First-principles data

Compound  Space group  System  Functional  Remark  Result
unsupported (110) nanosheet of 10 cation layers taken from cubic rock-salt MgO (Fm-3m)  -  at -2% biaxial strain, bare  HSE06 on r2SCAN+rVV10 geometries  not checked against measurements; the k-mesh can miss a band edge  electron affinity E_vac − EC (bulk EC, avg. of both faces) -0.63 eV
bare Mo(110)  -  reaction MoCl5 → MoCl4* + Cl* at a full inhibitor layer of diethyl sulfide (bound by Et2S → C2H5S* + C2H5*; 2.6 per nm²), less one molecule per cell,, 1.54 nm² cell  rev-vdW-DF2//r2SCAN+rVV10  not checked against measurements; an unconfirmed saddle; the inhibitors move aside, over an unknown barrier; the reference layer relaxed to a lower form  ETS relative to the separated reactants -5.83 eV; activation barrier from the adsorbed state 0.25 eV
low-density amorphous structure of InGaZnO₄ at 4.75 grams per cubic centimetre  -  O atom (bonded to 1 In, 2 Ga and 1 Zn; 2.76 Å from the defect) at an O vacancy holding one H (charge -1; as H on metal; the missing O was bonded to 1 In, 1 Ga and 2 Zn; nearest metals Zn at 1.7 Å, Ga at 2.0 Å, Zn at 2.3 Å, In at 2.5 Å and Zn at 3.2 Å)  r2SCAN  not checked against measurements; a learned potential made the glass; it may ionize in a larger cell; metals trap two of the electrons, and in HSE06 such forms are almost never as stable as charge +1; without the cell's charged background, about 0.2 eV higher per unit of positive charge; with the core hole its sign may differ  initial-state chemical shift of the O 1s binding energy from its mean in the defect-free film 0.13 eV; defect-induced initial-state shift in the O 1s binding energy of the same atom -0.17 eV
bare Rh(111) surface  -  Cl atom (bonded to Si) of intact adsorbed SiCl2, coverage 1.01 per nm²  r2SCAN+rVV10  at best metastable, as a reacted form is lower  Cl–Si bond length 2.05 Å; z − z(top heavy atom of the adsorbate-free surface) 3.6 Å
Y-doped zinc-blende AlN (16.7% of cations replaced)  -  stress-free, one quasi-random Al40Y8N48 cell  r2SCAN+rVV10  -  mean Bader charge on Al atoms 2.48 e; mean Bader charge on Y atoms 1.95 e; mean Bader charge on N atoms -2.39 e
Si (elemental silicon)  -  K interstitial, charge +1, no free-carrier scattering, 1e20 defects/cm³  r2SCAN + T-matrix and Boltzmann transport  this method missed its lab check on dopants that give free carriers  average phonon-defect scattering rate at 1 THz due to force-constant changes only 0.053 ns⁻¹; average phonon-defect scattering rate at 1.5 THz due to force-constant changes only 0.27 ns⁻¹; average phonon-defect scattering rate at 2 THz due to force-constant changes only 0.90 ns⁻¹; average phonon-defect scattering rate at 3 THz due to force-constant changes only 6.6 ns⁻¹; average phonon-defect scattering rate at 4 THz due to force-constant changes only 68 ns⁻¹; average phonon-defect scattering rate at 6 THz due to force-constant changes only 190 ns⁻¹
zinc-blende boron monophosphide  #216  B-site C, neutral, 1 unpaired electron, 1e20 defects/cm³, 300 K, relaxation-time approximation  HSE06 (partly with r2SCAN force constants) + T-matrix and Boltzmann transport  the same calculation in r2SCAN missed its lab check; leaves out scattering by the defect's spin or reorientation; from a small supercell, whose images affect the defect strongly  50% accumulation frequency of the lattice thermal conductivity 5.4 THz; phonon MFP Λ at κ_cum/κL = 50% 610 nm
isolated neutral Mn–Sb diatomic system  -  lowest electronic state found, classical scattering by the repulsive part of the potential, Mn striking Sb at rest, by laboratory energy  scalar-relativistic r2SCAN  not checked against measurements  Sn(E = 145 eV) 283 eV Å²; Sn(E = 435 eV) 524 eV Å²; Sn(E = 1451 eV) 914 eV Å²; Sn(E = 4354 eV) 1450 eV Å²
vacuum-separated ZrO₂ (010) slab containing 8 cation planes and constructed from the non-centrosymmetric orthorhombic structure (space group Pca2_1)  -  polar axis c, with 2 H2O taken up on each face per 27 Å² cell  r2SCAN+rVV10  not checked against measurements  cation layer 1–2 spacing change vs. bulk (layer 1 at surface, avg. of both sides) -1.5 %; cation layer 2–3 spacing change vs. bulk (layer 1 at surface, avg. of both sides) 0.1 %; cation layer 3–4 spacing change vs. bulk (layer 1 at surface, avg. of both sides) -0.1 %; cation layer 4–5 spacing change vs. bulk (layer 1 at surface, avg. of both sides) 0.1 %
reaction CH₃C(C)CCH₂* + O* → CH₃C(C)CCH* + OH* on the Ru(0001) surface  -  -  rev-vdW-DF2  not checked against measurements  reaction energy relative to isolated adsorbed species, without coadsorbate interactions 0.41 eV
the aqueous oxidation of the Si-H bond of Si(SiH3)(SnH3)(OH)-H (a cluster model of SiGeSn) by H2O2  -  3 further explicit waters, etchant at 1 mol/L, one-step oxidation  ωB97M-V/SMD//B3LYP-D4  this method missed its lab check  G_rel of the reactant complex (RC) at 25 °C, with the infinitely separated reactants set to zero 21.1 kJ mol⁻¹; Gibbs free energy of the product complex relative to the separated reactants at 25 °C -420.9 kJ mol⁻¹
CdCu₂Zr  #225  -  r2SCAN + Boltzmann transport with electron-phonon scattering  this method missed its lab check  phonon contribution to the electrical resistivity at 295 K 16.2 μΩ-cm; EMFP at 295 K (ρλ product / phonon-limited resistivity) 9.75 nm